DFT results

Calculations on CaSeO4 (calcium selenate) (space group F-43m) with GGA-PBEsol yield a frequency of the lowest Γ-point optical mode (negative values denote imaginary frequencies) of -248.6 cm⁻¹ and an average ε_∞ of 3.066. With MACE-MPA-0 (machine-learned potential), we obtain for hafnium tungsten tin oxide (HfWSn2O8) (space group Pmmm) a frequency of the lowest Γ-point optical mode (negative values denote imaginary frequencies) of 65.40 cm⁻¹. With LDA, we obtain for intermetallic Hf2IrAgSn2 (space group R3m) a frequency of the lowest Γ-point optical mode (negative values denote imaginary frequencies) of 74.91 cm⁻¹. With r²SCAN, we obtain for intermetallic NbFe3 (space group Fm-3m) a frequency of the lowest Γ-point optical mode (negative values denote imaginary frequencies) of 217.9 cm⁻¹. With GGA-PBEsol, we obtain for magnesium zinc oxide (Mg2ZnO3) (space group P-3m1) a frequency of the lowest Γ-point optical mode (negative values denote imaginary frequencies) of 142.7 cm⁻¹. With GGA-PBE, we obtain for AgGaSeTe (space group P4/mmm) a frequency of the lowest Γ-point optical mode (negative values denote imaginary frequencies) of -69.32 cm⁻¹. With SevenNet-0 (machine-learned potential), we obtain for ordered Mg0.75Zn0.25O (space group Cmmm) a frequency of the lowest Γ-point optical mode (negative values denote imaginary frequencies) of 149.3 cm⁻¹. With RPBE, we obtain for ordered Si0.5Ge0.5 (space group I-4m2) a frequency of the lowest Γ-point optical mode (negative values denote imaginary frequencies) of 84.77 cm⁻¹. Calculations on Ge3Sb4 (space group P31c) with PET-MAD-S 1.6 (machine-learned potential) yield a frequency of the lowest Γ-point optical mode (negative values denote imaginary frequencies) of 23.43 cm⁻¹. With optB88-vdW, we obtain for C (space group Fmmm) (-1% uniaxial strain along [100]) a frequency of the lowest Γ-point optical mode (negative values denote imaginary frequencies) of 843.2 cm⁻¹. Calculations on AlBP2 (space group P-4m2) with GGA-PBE yield a frequency of the lowest Γ-point optical mode (negative values denote imaginary frequencies) of 195.5 cm⁻¹. With PET-OMat-S (machine-learned potential), we obtain for BaNi2GeSn (space group I4mm) a frequency of the lowest Γ-point optical mode (negative values denote imaginary frequencies) of -50.52 cm⁻¹. With PET-OMat-S (machine-learned potential), we obtain for spinel zinc thiochromite (under uniaxial strain of -1.5% in the [001] direction) a frequency of the lowest Γ-point optical mode (negative values denote imaginary frequencies) of 120.0 cm⁻¹. Calculations on barium scandium tin oxide (BaSc2SnO6) (space group P4/mmm) with MACE-MPA-0 (machine-learned potential) yield a frequency of the lowest Γ-point optical mode (negative values denote imaginary frequencies) of -182.0 cm⁻¹. Calculations on Cu6AsPO8 (space group P23) with SevenNet-l3i5 (machine-learned potential) yield a frequency of the lowest Γ-point optical mode (negative values denote imaginary frequencies) of -98.14 cm⁻¹. Calculations on Pb2SbNbO6 (space group Pmm2) with MACE-MPA-0 (machine-learned potential) yield a frequency of the lowest Γ-point optical mode (negative values denote imaginary frequencies) of -182.6 cm⁻¹. Calculations on 2H-SnS2 (space group P-3m1) (+1% biaxial strain in the (0001) plane) with PBEsol+D3(BJ) yield a frequency of the lowest Γ-point optical mode (negative values denote imaginary frequencies) of 207.6 cm⁻¹. With GGA-PBEsol, we obtain for Al4PAs2Sb (space group P3m1) a frequency of the lowest Γ-point optical mode (negative values denote imaginary frequencies) of 44.82 cm⁻¹. Calculations on cubic CsHgCl3 (space group Pm-3m) (under uniaxial strain of -0.75% in the [110] direction) with PBEsol+D3 yield a frequency of the lowest Γ-point optical mode (negative values denote imaginary frequencies) of 38.00 cm⁻¹. Calculations on ordered Sn0.1Si0.4Ge0.5 (space group I-4m2) with GGA-PBE yield a frequency of the lowest Γ-point optical mode (negative values denote imaginary frequencies) of 46.33 cm⁻¹. Calculations on GaBAsP (space group R3m) (+1.5% uniaxial strain along [1-100]) with rev-vdW-DF2 yield a frequency of the lowest Γ-point optical mode (negative values denote imaginary frequencies) of 96.43 cm⁻¹. Calculations on Hg2SSe (space group P-4m2) (+1% uniaxial strain along [001], other dimensions held) with Stillinger-Weber (force field) yield a frequency of the lowest Γ-point optical mode (negative values denote imaginary frequencies) of 69.78 cm⁻¹. With PET-OMAD-S (machine-learned potential), we obtain for cubic perovskite SrWO3 (in the unit cell of BaWO3) a frequency of the lowest Γ-point optical mode (negative values denote imaginary frequencies) of 59.85 cm⁻¹. With SevenNet-l3i5 (machine-learned potential), we obtain for SnSi3C2Ge2 (space group Cm) (remark: doubtful: it relaxed to a cell whose proportions differ from the given one's by over 8%) a frequency of the lowest Γ-point optical mode (negative values denote imaginary frequencies) of 86.81 cm⁻¹. Calculations on ZnSiO3 (zinc metasilicate) (space group C2/m) (under uniaxial strain of +3% in the [010] direction) with PET-MAD-S 1.6+D3(BJ) (machine-learned potential) yield a frequency of the lowest Γ-point optical mode (negative values denote imaginary frequencies) of 98.90 cm⁻¹. Calculations on SnGeSTe (space group R3m) with GGA-PBEsol yield a frequency of the lowest Γ-point optical mode (negative values denote imaginary frequencies) of 71.06 cm⁻¹. Calculations on an ultrathin sheet of GeS2 (germanium disulfide) (under an in-plane biaxial strain of +1.6%) with GGA-PBEsol yield a frequency of the lowest Γ-point optical mode (negative values denote imaginary frequencies) of 121.6 cm⁻¹. Calculations on barium titanium ruthenium oxide (Ba2TiRuO6) (space group Fm-3m) with SevenNet-l3i5 (machine-learned potential) yield a frequency of the lowest Γ-point optical mode (negative values denote imaginary frequencies) of 118.9 cm⁻¹. Calculations on Zr2CN (space group P4/mmm) (under uniaxial strain of +2.25% in the [100] direction) with LDA yield a frequency of the lowest Γ-point optical mode (negative values denote imaginary frequencies) of 214.2 cm⁻¹. With GGA-PBE, we obtain for HgZnSeTe (space group Pmm2) a frequency of the lowest Γ-point optical mode (negative values denote imaginary frequencies) of 31.50 cm⁻¹. Calculations on CdZnSSe (space group P3m1) (under biaxial strain of +1% in the (0001) plane) with GGA-PBE yield a frequency of the lowest Γ-point optical mode (negative values denote imaginary frequencies) of 47.44 cm⁻¹. With PBE+D3(BJ), we obtain for InTe (indium monotelluride) (space group P-6m2) a frequency of the lowest Γ-point optical mode (negative values denote imaginary frequencies) of 17.15 cm⁻¹.